compound	case	method	remark	result
elementary step CN* -> C* + N* on the Pt(111) surface	-	harmonic transition-state theory on r²SCAN+rVV10//rev-vdW-DF2	the same calculation in rev-vdW-DF2 missed its lab check on barriers; the saddle has no imaginary mode on a rigid slab; a much lower path may exist	base-10 logarithm of the forward reaction rate constant in s⁻¹ at 200 °C -3.0; base-10 logarithm of the forward reaction rate constant in s⁻¹ at 300 °C -0.3; base-10 logarithm of the forward reaction rate constant in s⁻¹ at 400 °C 1.5; log10 of the site-normalized backward rate constant in s⁻¹ at unit coverages, 300 °C -2.4
the reaction CHCHCHCCHCH* → CHCHCCHCCH* + H* on Rh(100)	-	harmonic transition-state theory on rev-vdW-DF2	this method missed its lab check on barriers	base-10 logarithm of the forward reaction rate constant in s⁻¹ at 200 °C 8.4; base-10 logarithm of the forward reaction rate constant in s⁻¹ at 300 °C 9.2; base-10 logarithm of the forward reaction rate constant in s⁻¹ at 400 °C 9.8; log10 of the site-normalized backward rate constant in s⁻¹ at unit coverages, 300 °C 5.3
HBr(ad) + O(ad) → OH(ad) + Br(ad) on tetragonal MoSi2(110) with Mo/Si termination	-	harmonic transition-state theory on rev-vdW-DF2	this method missed its lab check on barriers	log10 k_fwd (s⁻¹ per site, unit coverages) at 200 °C 10.2; log10 k_fwd (s⁻¹ per site, unit coverages) at 300 °C 10.5; log10 k_fwd (s⁻¹ per site, unit coverages) at 400 °C 10.8; log10 of the site-normalized backward rate constant in s⁻¹ at unit coverages, 300 °C 4.6
dissociation step *CCHCO → *CHC + *CO on the (100) facet of Ir	-	harmonic transition-state theory on r²SCAN+rVV10//rev-vdW-DF2	the same calculation in rev-vdW-DF2 missed its lab check on barriers	base-10 logarithm of the forward reaction rate constant in s⁻¹ at 200 °C 11.3; base-10 logarithm of the forward reaction rate constant in s⁻¹ at 300 °C 11.6; base-10 logarithm of the forward reaction rate constant in s⁻¹ at 400 °C 11.9; log10 of the site-normalized backward rate constant in s⁻¹ at unit coverages, 300 °C -1.8
the reaction SiI2CH3* → SiICH3* + I* on Si/Ti-terminated C54-TiSi2(131) (axes a < b < c)	-	harmonic transition-state theory on RPBE//rev-vdW-DF2	-	base-10 logarithm of the forward reaction rate constant in s⁻¹ at 200 °C 12.3; base-10 logarithm of the forward reaction rate constant in s⁻¹ at 300 °C 12.3; base-10 logarithm of the forward reaction rate constant in s⁻¹ at 400 °C 12.4; log10 of the site-normalized backward rate constant in s⁻¹ at unit coverages, 300 °C 9.2
(CH3)2NNH2* dissociation into N(CH3)2* and NH2* on F-precovered Ru(0001) (11.8 F/nm²)	periodic surface cell of 1.02 square nanometres	harmonic transition-state theory on RPBE//rev-vdW-DF2	the barrier may be too high, as the path starts above the reactants' lowest state; may be too fast, as any rise to the separated fragments isn't counted	base-10 logarithm of the forward reaction rate constant in s⁻¹ at 200 °C -14.8; base-10 logarithm of the forward reaction rate constant in s⁻¹ at 300 °C -10.1; base-10 logarithm of the forward reaction rate constant in s⁻¹ at 400 °C -6.8
reaction Hf(MeCp)N* → HfN* + (MeCp)* on Hf/N-terminated HfN(100)	-	harmonic transition-state theory on r²SCAN+rVV10//rev-vdW-DF2	the same calculation in rev-vdW-DF2 missed its lab check on barriers; DFT didn't follow the whole path	base-10 logarithm of the forward reaction rate constant in s⁻¹ at 200 °C 0.9; base-10 logarithm of the forward reaction rate constant in s⁻¹ at 300 °C 2.9; base-10 logarithm of the forward reaction rate constant in s⁻¹ at 400 °C 4.3; log10 of the site-normalized backward rate constant in s⁻¹ at unit coverages, 300 °C 8.0
the reaction Cu(hfac)(vtms)* + H* → Cu(vtms)* + Hhfac* on Al/Cu-terminated θ-CuAl2(101)	Hhfac: hexafluoroacetylacetone (enol), hfac: hexafluoroacetylacetonate, vtms: vinyltrimethylsilane, SiC5H12	harmonic transition-state theory on RPBE//rev-vdW-DF2	only an estimate, as no saddle converged	log10 k_fwd (s⁻¹ per site, unit coverages) at 200 °C 3.0; log10 k_fwd (s⁻¹ per site, unit coverages) at 300 °C 4.8; log10 k_fwd (s⁻¹ per site, unit coverages) at 400 °C 6.1; log10 of the site-normalized backward rate constant in s⁻¹ at unit coverages, 300 °C 5.2
elementary step Mo(CO)3* + * → Mo(CO)2* + CO* on Si-terminated Mo5Si3(110)	-	harmonic transition-state theory on rev-vdW-DF2	this method missed its lab check on barriers; the saddle has no imaginary mode on a rigid slab; the barrier may be too low, as DFT didn't follow the whole path	base-10 logarithm of the forward reaction rate constant in s⁻¹ at 200 °C -4.5; base-10 logarithm of the forward reaction rate constant in s⁻¹ at 300 °C -1.4; base-10 logarithm of the forward reaction rate constant in s⁻¹ at 400 °C 0.8; log10 of the site-normalized backward rate constant in s⁻¹ at unit coverages, 300 °C -2.2
dissociation of adsorbed C2H2 into 2 adsorbed CH on the Al-terminated NiAl(100) surface	-	harmonic transition-state theory on r²SCAN+rVV10//rev-vdW-DF2	the same calculation in rev-vdW-DF2 missed its lab check on barriers	base-10 logarithm of the forward reaction rate constant in s⁻¹ at 200 °C -6.8; base-10 logarithm of the forward reaction rate constant in s⁻¹ at 300 °C -3.3; base-10 logarithm of the forward reaction rate constant in s⁻¹ at 400 °C -0.8; log10 of the site-normalized backward rate constant in s⁻¹ at unit coverages, 300 °C -6.4; log10 of the reactive sticking coefficient at 300 °C 0.0
decomposition of AlI3* to AlI2* + I* over aluminum-terminated Al3Ti(110) with preadsorbed titanium (17.9 atoms/nm²)	periodic surface cell of 1.4 square nanometres	harmonic transition-state theory on RPBE//rev-vdW-DF2	the surface itself rearranges; the program warned about an electronic state; an adsorbate has partly split; it may split as it lands; the saddle is mainly another motion than the bond's breaking; may be too fast, as any rise to the separated fragments isn't counted; further bonds break past the saddle	base-10 logarithm of the forward reaction rate constant in s⁻¹ at 200 °C 11.8; base-10 logarithm of the forward reaction rate constant in s⁻¹ at 300 °C 11.9; base-10 logarithm of the forward reaction rate constant in s⁻¹ at 400 °C 12.0
dissociation of SiH2Cl2* into SiHCl2* and H* on the Si-terminated NiSi2(111) surface precovered with 15.6 Si atoms/nm²	periodic surface cell of 1.15 square nanometres	harmonic transition-state theory on r²SCAN+rVV10//rev-vdW-DF2	the same calculation in rev-vdW-DF2 missed its lab check on clean surfaces' barriers	base-10 logarithm of the forward reaction rate constant in s⁻¹ at 200 °C 4.8; base-10 logarithm of the forward reaction rate constant in s⁻¹ at 300 °C 6.1; base-10 logarithm of the forward reaction rate constant in s⁻¹ at 400 °C 7.0; log10 of the reactive sticking coefficient at 300 °C -7.0
the reaction CN* → C* + N* on Al/Co-terminated CoAl(110) precovered with 3.3 I per nm²	0.91 nm² cell	harmonic transition-state theory on optB88-vdW//rev-vdW-DF2	the same calculation in rev-vdW-DF2 missed its lab check on clean surfaces' barriers	base-10 logarithm of the forward reaction rate constant in s⁻¹ at 200 °C -12.1; base-10 logarithm of the forward reaction rate constant in s⁻¹ at 300 °C -7.9; base-10 logarithm of the forward reaction rate constant in s⁻¹ at 400 °C -4.8; log10 of the site-normalized backward rate constant in s⁻¹ at unit coverages, 300 °C -3.8
loss of one Cl atom from adsorbed MoOCl4 to the Mo(321) surface, leaving MoOCl3* and Cl*, at a CH3 precoverage of 7.2 per nm²	periodic surface cell of 1.11 square nanometres	harmonic transition-state theory on rev-vdW-DF2	this method missed its lab check on clean surfaces' barriers; the layer rearranges into a higher form than its reference, and a lower one may exist; the saddle has no imaginary mode on a rigid slab; the search may have missed a lower arrangement of the layer; may be too fast, as any rise to the separated fragments isn't counted	base-10 logarithm of the forward reaction rate constant in s⁻¹ at 200 °C 9.8; base-10 logarithm of the forward reaction rate constant in s⁻¹ at 300 °C 10.4; base-10 logarithm of the forward reaction rate constant in s⁻¹ at 400 °C 10.8
reaction Ru(EtCp)2* + H* → Ru(EtCp)* + EtCpH* on Al/Ru-terminated RuAl(110)	EtCpH: 1-ethylcyclopentadiene	harmonic transition-state theory on rev-vdW-DF2	this method missed its lab check on barriers; the path may rise further; only an estimate, as no saddle converged	log10 k_fwd (s⁻¹ per site, unit coverages) at 200 °C -7.1; log10 k_fwd (s⁻¹ per site, unit coverages) at 300 °C -3.5; log10 k_fwd (s⁻¹ per site, unit coverages) at 400 °C -1.0; log10 of the site-normalized backward rate constant in s⁻¹ at unit coverages, 300 °C -15.1
elementary step SiH2F* → SiHF* + H* on the Si-terminated ZrSi2(021) surface, axes c < a < b	-	harmonic transition-state theory on rev-vdW-DF2	this method missed its lab check on barriers	base-10 logarithm of the forward reaction rate constant in s⁻¹ at 200 °C 7.7; base-10 logarithm of the forward reaction rate constant in s⁻¹ at 300 °C 8.6; base-10 logarithm of the forward reaction rate constant in s⁻¹ at 400 °C 9.2; log10 of the site-normalized backward rate constant in s⁻¹ at unit coverages, 300 °C 5.9